Simulation summary

crystal & theory & result \\
\hline
monoclinic MoO$_{2}$(010)/hexagonal MoTe$_{2}$(0001) interface & r²SCAN+rVV10 & shortest interfacial contact distance 3.20 angstrom; interface dipole Δ 1.30 eV \\
TaN(10$\bar{1}$1) [P$\bar{6}$2m]/Ga$_{2}$AsP(112) [zincblende (110)] interface & r²SCAN+rVV10 & shortest interfacial contact distance 2.00 angstrom; interface dipole Δ -0.419 eV \\
Cu(111)/MgCl$_{2}$(0001) interface, coincidence cell 2 & r²SCAN+rVV10 & shortest interfacial contact distance 3.28 angstrom; interface dipole Δ 0.664 eV \\
ZrAl$_{3}$(101)/BeS(110) interface & r²SCAN+rVV10 & shortest interfacial contact distance 2.38 angstrom; interface dipole Δ -0.399 eV \\
Pnma NiGe(001) on Fm-3m ZrO2(110) & r²SCAN+rVV10 & shortest interfacial contact distance 1.89 angstrom; interface dipole Δ 1.82 eV \\
In(001)/RbBr(100) interface, coincidence cell 2 & r²SCAN+rVV10 & shortest interfacial contact distance 3.45 angstrom; interface dipole Δ 0.713 eV \\
TaN(10$\bar{1}$0) [P$\bar{6}$m2]/monoclinic ZrO$_{2}$(110) interface & r²SCAN+rVV10 & shortest interfacial contact distance 1.93 angstrom; interface dipole Δ 2.12 eV \\
Au(111)/La$_{2}$O$_{2}$Se(01$\bar{1}$1) interface & r²SCAN+rVV10 & shortest interfacial contact distance 2.53 angstrom; interface dipole Δ 1.60 eV \\
NiAl(110)/BaZrO$_{3}$(100) interface & r²SCAN+rVV10 & shortest interfacial contact distance 1.96 angstrom; interface dipole Δ 1.94 eV \\
Mo$_{3}$B$_{2}$(100)/BAs(100) interface, coincidence cell 2 & r²SCAN+rVV10 & shortest interfacial contact distance 1.78 angstrom \\
W$_{2}$B(001)/SrSnO$_{3}$(010) interface & r²SCAN+rVV10 & shortest interfacial contact distance 2.04 angstrom; interface dipole Δ 1.28 eV \\
C2/m TaSb2(001) on P21/c ZrO2(11-1) & r²SCAN+rVV10 & shortest interfacial contact distance 2.05 angstrom; interface dipole Δ -0.128 eV \\
Ag(111)/MgI$_{2}$(0001) interface, coincidence cell 2 & r²SCAN+rVV10 & shortest interfacial contact distance 3.25 angstrom; interface dipole Δ 0.964 eV \\
Ag$_{2}$F(01$\bar{1}$1)/MgBr$_{2}$(0001) interface & r²SCAN+rVV10 & shortest interfacial contact distance 3.07 angstrom; interface dipole Δ 0.728 eV \\
LaZn$_{5}$(0001)/CaI$_{2}$(0001) interface & r²SCAN+rVV10 & shortest interfacial contact distance 3.65 angstrom; interface dipole Δ 0.448 eV \\
Mo$_{2}$C(101)/MoO$_{3}$(100) interface & r²SCAN+rVV10 & shortest interfacial contact distance 1.94 angstrom; interface dipole Δ -2.51 eV \\
Fe(110)/CaO(100) interface, coincidence cell 2 & r²SCAN+rVV10 & shortest interfacial contact distance 1.90 angstrom; interface dipole Δ 2.43 eV \\
Zr(10$\bar{1}$0)/hexagonal GaN(10$\bar{1}$0) interface & r²SCAN+rVV10 & shortest interfacial contact distance 2.03 angstrom; interface dipole Δ -0.711 eV \\
P63mc Ru7B3(10-10) on Pnma PbCl2(001) & r²SCAN+rVV10 & shortest interfacial contact distance 2.40 angstrom; interface dipole Δ 0.366 eV \\
NbIr$_{3}$(110)/CdO(100) interface, coincidence cell 2 & r²SCAN+rVV10 & shortest interfacial contact distance 1.94 angstrom; interface dipole Δ 0.316 eV \\
SrO(100)/SrBi$_{2}$Ta$_{2}$O$_{9}$(100) interface & r²SCAN+rVV10 & shortest interfacial contact distance 2.13 angstrom; interface dipole Δ -3.54 eV \\
Cu(100)/PbZrO$_{3}$(001) interface & r²SCAN+rVV10 & shortest interfacial contact distance 1.99 angstrom; interface dipole Δ 1.47 eV \\
Cr(110)/ZnTe(110) interface & r²SCAN+rVV10 & shortest interfacial contact distance 2.50 angstrom; interface dipole Δ 0.431 eV \\
Ag(111)/tetragonal HfO$_{2}$(100) interface, coincidence cell 4 & r²SCAN+rVV10 & shortest interfacial contact distance 2.43 angstrom; interface dipole Δ 0.834 eV \\